Simulation summary

Q: What does GGA-PBEsol give for tetragonal ordered Mg0.5Hg0.25Zn0.25S(100) surface [I-42m, No. 121] (5.7 Å thick film)?
A: The E_vac − E_VBM is 5.98 eV.

Q: What does HSE06+D3(BJ) give for a 2D sheet of monoclinic Hf2Ti2SnS10 [C2/m, No. 12] (2 ML)?
A: The E_vac − E_VBM is 6.91 eV.

Q: What does HISS give for tetragonal Ca3Al2O6(101) surface [I4/mmm, No. 139] (10.8 Å thick film)?
A: The E_vac − E_VBM is 6.35 eV.

Q: What does r²SCAN give for monoclinic Cu2HgSiSSe3(010) surface [Cm, No. 8] (8.0 Å thick film)?
A: The E_vac − E_VBM is 5.78 eV.

Q: What does r²SCAN give for the (11-20) surface of RbBiF6 [R-3] (11.7 Å film)?
A: The E_vac − E_VBM is 10.19 eV.

Q: What does LDA give for monoclinic PbO2(100) surface [C2/m, No. 12] (7.8 Å thick film)?
A: The E_vac − E_VBM is 7.81 eV.

Task: estimate the GGA-PBEsol result for β-B2O3(010) surface [Cmc2_1, No. 36] (9.2 Å thick film).
Answer: E_vac − E_VBM 7.91 eV

Q: What does HSEsol give for Te substituting for S (site 1 of 3) in a sheet of Pt2S3Se (16.7% Te) (remark: doubtful)?
A: The E_vac − E_VBM is 5.96 eV.

Task: estimate the GGA-PBEsol result for tetragonal AgCuAl2S4(100) surface [I-42m, No. 121] (10.6 Å thick film).
Answer: E_vac − E_VBM 5.93 eV

Task: estimate the HSE result for tetragonal Rb2PdBr4Cl2(101) surface [I4/mmm, No. 139] (5.9 Å thick film).
Answer: E_vac − E_VBM 6.97 eV

Q: What does GGA-PBEsol give for the (110) surface of Zn2SnO4 [Cmmm] (9.6 Å film)?
A: The E_vac − E_VBM is 6.56 eV.
When Zn2SnO4 (Fd-3m) is measured, the ionisation energy is 7.94 eV.

Task: estimate the HISS result for a sheet of As2Se3 [P-3m1] (2 layers).
Answer: E_vac − E_VBM 5.72 eV

Q: What does r²SCAN+SOC give for tetragonal BeCu2Br4(100) surface [I-42m, No. 121] (8.4 Å thick film)?
A: The E_vac − E_VBM is 5.79 eV.

Q: What does r²SCAN+D4 give for trigonal Cs2ThI6(0001) surface [P-3m1, No. 164] (6.8 Å thick film)?
A: The E_vac − E_VBM is 6.22 eV.

Task: estimate the r²SCAN+rVV10 result for monoclinic LaCoC2(010) surface [Cc, No. 9] (13.5 Å thick film).
Answer: E_vac − E_VBM 2.94 eV

Task: estimate the r²SCAN result for orthorhombic GdMnO3(100) surface (11.1 Å thick film) (remark: not the ground state).
Answer: E_vac − E_VBM 4.34 eV

Task: estimate the vdW-DF3-opt1 result for trigonal Sr3SSe2(11-20) surface [P-3m1, No. 164] (10.8 Å thick film).
Answer: E_vac − E_VBM 4.24 eV

Q: What does GGA-PBEsol give for tetragonal ordered Mg0.5Hg0.5Te(110) surface [I-42d, No. 122] (6.8 Å thick film)?
A: The E_vac − E_VBM is 5.31 eV.

Q: What does MGGAC give for tetragonal BeCN2(100) surface [I-4m2, No. 119] (8.9 Å thick film)?
A: The E_vac − E_VBM is 6.52 eV.

Task: estimate the r²SCAN result for monoclinic Sc2Te3(010) surface [C2/c, No. 15] (6.1 Å thick film).
Answer: E_vac − E_VBM 5.10 eV

Task: estimate the PBEsol+U result for the (100) surface of KLiCrO4 [I-4] (13.8 Å film).
Answer: E_vac − E_VBM 6.49 eV

Task: estimate the HISS result for a sheet of SnS [Cmc21] (3 layers).
Answer: E_vac − E_VBM 5.15 eV
In experiments on SnS (Pnma), the ionisation energy is 4.71 eV (single crystal, 300 K, XPS).

Task: estimate the LDA result for cubic PtPS(001) surface [P2_13, No. 198] (11.6 Å thick film).
Answer: E_vac − E_VBM 5.50 eV

Task: estimate the r²SCAN+rVV10 result for the (110) surface of Mg2Cr2O7 [C2/m] (14.8 Å film).
Answer: E_vac − E_VBM 5.20 eV

Task: estimate the HISS result for tetragonal ordered GaP0.5Sb0.5(110) surface [I-42d, No. 122] (4.1 Å thick film).
Answer: E_vac − E_VBM 5.83 eV

Q: What does TASK give for the (110) surface of KHSeO3 [P-1] (10.0 Å film)?
A: The E_vac − E_VBM is 6.55 eV.

Q: What does HISS give for a 2D sheet of rhombohedral MoSSe [R3m, No. 160] (1L) (remark: doubtful)?
A: The E_vac − E_VBM is 6.65 eV.

Q: What does r²SCAN+D3(BJ)-ATM give for monoclinic Mg2ZnN2(100) surface [C2/m, No. 12] (13.9 Å thick film)?
A: The E_vac − E_VBM is 4.31 eV.

Task: estimate the r²SCAN result for monoclinic CdBiS2Cl(010) surface [C2/m, No. 12] (7.9 Å thick film).
Answer: E_vac − E_VBM 6.39 eV

Q: What does LDA give for a sheet of Ca2CdI6 [P-31m] (1 layer)?
A: The E_vac − E_VBM is 6.85 eV.

Task: estimate the r²SCAN result for tetragonal Sr4Sb2O(100) surface [I4mm, No. 107] (4.9 Å thick film).
Answer: E_vac − E_VBM 2.53 eV

Task: estimate the GGA-PBEsol result for alpha-RuP4(010) surface (4.7 Å thick film).
Answer: E_vac − E_VBM 5.25 eV